La-Mn-Ti-Sn compound LaMnTiSn2 in I-4m2; MACE-MPA-0 (machine-learned potential); volume: 23.6 A^3/atom